| compound | symmetry | system | theory | result | measured |
|---|---|---|---|---|---|
| monoclinic magnesium tungsten oxide | - | niobium substituting for tungsten (Nb_W), 1 in 4 | DFT-r2SCAN | lattice parameter a 4.675 angstrom; lattice constant b 5.721 angstrom; unit-cell edge length c 4.978 angstrom; ⟨d_NN⟩ (dopant site, 6-fold coordination) 2.027 angstrom; lattice volume change on a per-atom basis 1.385 % | - |
| Zr6CN5 | C2/m | As substituting for N (site 2 of 3), 6.67% As | DFT-r2SCAN | lattice parameter a 5.711 angstrom; lattice constant b 9.900 angstrom; unit-cell edge length c 5.722 angstrom; ⟨d_NN⟩ (dopant site, 6-fold coordination) 2.511 angstrom; lattice volume change on a per-atom basis 3.762 % | - |
| copper selenophosphate (Cu₃PSe₄) | #215 | - | DFT-r2SCAN | lattice parameter a 5.474 angstrom | - |
| Cu₆MnWSe₈ | #115 | - | DFT-r2SCAN | lattice parameter a 7.895 angstrom; unit-cell edge length c 5.596 angstrom | - |
| A15 V₃Co | - | iron substituting for vanadium (Fe_V), 1 in 24 | DFT-r2SCAN | lattice parameter a 4.602 angstrom; ⟨d_NN⟩ (dopant site, 14-fold coordination) 2.654 angstrom; lattice volume change on a per-atom basis -0.862 % | - |
| BeSiSb2 | I-42d | - | DFT-r2SCAN | lattice parameter a 5.824 angstrom; unit-cell edge length c 11.64 angstrom; density 4.719 g/cm³; ⟨d_NN⟩ 2.488 angstrom; shortest interatomic distance 2.452 angstrom | - |
| SnS2 | I41/amd | Rh substituting for Sn, 1 in 8 | DFT-PBEsol | lattice parameter a 7.269 angstrom; unit-cell edge length c 10.29 angstrom; ⟨d_NN⟩ (dopant site, 6-fold coordination) 2.357 angstrom; lattice volume change on a per-atom basis -2.080 % | - |
| Ti₆SnPb | #210 | - | DFT-r2SCAN | lattice parameter a 10.51 angstrom; density 7.015 g/cm³; ⟨d_NN⟩ 2.707 angstrom; mean separation ⟨d⟩ between titanium and its 14 closest neighbors 3.055 angstrom | - |
| ScRh3B4 | P63/m | - | DFT-r2SCAN | lattice parameter a 7.690 angstrom; unit-cell edge length c 3.289 angstrom | - |
| ScAgSe₂ | #164 | cadmium substituting for silver (Cd_Ag), 1 in 9 | DFT-r2SCAN | lattice parameter a 3.899 angstrom; unit-cell edge length c 6.633 angstrom; ⟨d_NN⟩ (dopant site, 6-fold coordination) 2.856 angstrom; lattice volume change on a per-atom basis 0.085 % | - |
| YCu₆Ga₆ | #12 | - | DFT-r2SCAN | lattice parameter a 9.848 angstrom; lattice constant b 8.637 angstrom; unit-cell edge length c 5.100 angstrom | - |
| 6R-tantalum diselenide | - | - | rVV10 | lattice parameter a 3.515 angstrom; unit-cell edge length c 38.17 angstrom | a = 3.46 Å (6R) |
| Sr₂ZnGa₃Al₄ | #115 | cadmium substituting for gallium (Cd_Ga) (4-fold site), 1 in 12 | DFT-r2SCAN | lattice parameter a 4.368 angstrom; unit-cell edge length c 11.08 angstrom; ⟨d_NN⟩ (dopant site, 4-fold coordination) 2.674 angstrom; lattice volume change on a per-atom basis 0.802 % | - |
| TaNb₂MoS₈ | #187 | scandium substituting for tantalum (Sc_Ta), 1 in 4 | rVV10 | lattice parameter a 3.348 angstrom; unit-cell edge length c 24.64 angstrom; ⟨d_NN⟩ (dopant site, 6-fold coordination) 2.550 angstrom; lattice volume change on a per-atom basis 0.802 % | - |
| CdZn₄O₅ | #44 | arsenic substituting for oxygen (As_O) (next to 2 Cd and 2 Zn), 1 in 15 | DFT-HSE06 | lattice parameter a 3.280 angstrom; lattice constant b 17.20 angstrom; unit-cell edge length c 4.673 angstrom; ⟨d_NN⟩ (dopant site, 4-fold coordination) 2.473 angstrom; lattice volume change on a per-atom basis 3.902 % | - |
| HfZrN₂ | #59 | - | DFT-r2SCAN | lattice parameter a 3.210 angstrom; lattice constant b 4.549 angstrom; unit-cell edge length c 6.457 angstrom; density 10.49 g/cm³; ⟨d_NN⟩ 2.241 angstrom; shortest interatomic distance 2.220 angstrom | - |
| Hf₅S₈Se₂ | #12 | - | r²SCAN+D3(BJ) | lattice parameter a 22.50 angstrom; lattice constant b 3.655 angstrom; unit-cell edge length c 8.661 angstrom; density 6.293 g/cm³; ⟨d_NN⟩ 2.549 angstrom; lattice parameter β (conventional cell) 104.4 degrees | - |
| YRu₂GeSi | #107 | - | DFT-r2SCAN | lattice parameter a 4.197 angstrom; unit-cell edge length c 9.685 angstrom; density 7.625 g/cm³; ⟨d_NN⟩ 2.530 angstrom; shortest interatomic distance 2.348 angstrom | - |
| MoPd₂ | #139 | - | DFT-r2SCAN | lattice parameter a 2.742 angstrom; unit-cell edge length c 11.91 angstrom | - |
| Pd₂Sn | #62 | gallium substituting for tin (Ga_Sn), 1 in 8 | DFT-r2SCAN | lattice parameter a 5.715 angstrom; lattice constant b 4.277 angstrom; unit-cell edge length c 8.123 angstrom; ⟨d_NN⟩ (dopant site, 10-fold coordination) 2.727 angstrom; lattice volume change on a per-atom basis -1.537 % | - |
| Ti2WCu4Al | P21/m | - | DFT-r2SCAN | lattice parameter a 5.875 angstrom; lattice constant b 3.311 angstrom; unit-cell edge length c 11.37 angstrom; density 8.416 g/cm³; ⟨d_NN⟩ 2.559 angstrom; lattice parameter β (conventional cell) 90.06 degrees | - |
| Sr3NiAg | P-1 | - | DFT-r2SCAN | lattice parameter a 4.154 angstrom; lattice constant b 9.408 angstrom; unit-cell edge length c 9.512 angstrom | - |
| Ag₂CuAl₂ | #166 | - | DFT-r2SCAN | lattice parameter a 2.863 angstrom; unit-cell edge length c 32.53 angstrom | - |
| HfZr5N6 | P-6m2 | Mo substituting for Zr (site 1 of 3), 1 in 20 | DFT-r2SCAN | lattice parameter a 3.164 angstrom; unit-cell edge length c 16.45 angstrom; ⟨d_NN⟩ (dopant site, 6-fold coordination) 2.253 angstrom; lattice volume change on a per-atom basis -0.826 % | - |